Al1 As1 In2 N2 (#44), neutral interstitial F (F_i), 30-atom cell, from the pure elements | LDA (remark: doubtful: it includes the strain energy of another functional's geometry) | E_f -2.91 eV
Mo5 N8 V3 (#164), neutral Mo vacancy (Vac_Mo) (site 3 of 3), 32-atom cell, from the pure elements | r²SCAN | E_f 1.37 eV
Al1 B1 Ga1 N3 (#9), neutral B vacancy (V_B), 36-atom cell, from the pure elements | LDA (remark: doubtful: it includes the strain energy of another functional's geometry) | E_f 8.23 eV
Mo1 Se1 Te3 Ti1 (#156), neutral Te vacancy (V_Te) (site 2 of 6), 36-atom cell, from the pure elements | PBEsol (remark: doubtful: it includes the strain energy of another functional's geometry) | E_f 0.19 eV
Au2 O1 Rb4 (#12), neutral Au vacancy (V_Au), 35-atom cell, from the pure elements | r²SCAN+D3(BJ)-ATM (remark: doubtful: it includes the strain energy of another functional's geometry) | E_f 0.62 eV
Nb1 V2 (#227), neutral Nb vacancy (Vac_Nb), 24-atom cell, Nb-rich | r²SCAN+SOC | E_f 5.61 eV
Mo1 P3 Ta1 W1 (#25), neutral W antisite on the Ta site (W_Ta) (site 1 of 2), 48-atom cell, from the pure elements | SOGGA (remark: doubtful: it includes the strain energy of another functional's geometry) | E_f 1.18 eV
Ga4 Si1 Sr2 Zn3 (#115), neutral Ga vacancy (V_Ga) (site 1 of 3), 30-atom cell, from the pure elements | PBEsol | E_f 1.32 eV
Y3Fe4Ga4 (I-42m), neutral Ga vacancy, 33-atom cell, from the pure elements | HSE06 (remark: doubtful: it includes the strain energy of another functional's geometry) | E_f 1.29 eV
Ag1 Si1 Sr1 (#194), neutral Ag vacancy (V_Ag), 24-atom cell, from the pure elements | r²SCAN | E_f 1.43 eV
Co1 Fe4 Ir1 Si2 (#115), neutral Co antisite on the Ir site (Co_Ir), 32-atom cell, from the pure elements | rVV10 (remark: doubtful: it includes the strain energy of another functional's geometry) | E_f -0.37 eV
Cd4 Mg1 S8 Zn3 (#8), neutral S vacancy (V_S) (site 5 of 8), 32-atom cell, from the pure elements | HSE06 | E_f 3.44 eV
Al1 Ga2 In1 Sb4 (#38), neutral Sb vacancy (V_Sb) (next to 1 Al, 2 Ga and 1 In), 32-atom cell, from the pure elements | r²SCAN | E_f 2.73 eV
La2MnAu3Ge4 (P-4m2), neutral Ge-on-Au antisite (4-fold site), 30-atom cell, from the pure elements | SevenNet-l3i5 (machine-learned potential) | E_f 1.01 eV
Ta2Mo3 (R-3m), neutral Mo vacancy (next to 4 Mo and 4 Ta), 35-atom cell, Ta-rich | WC (remark: doubtful: it includes the strain energy of another functional's geometry) | E_f 4.05 eV
Ag5 Bi1 Te6 (#12), neutral Bi antisite on the Te site (Bi_Te) (site 2 of 2), 36-atom cell, from the pure elements | LDA (remark: doubtful: it includes the strain energy of another functional's geometry) | E_f 0.36 eV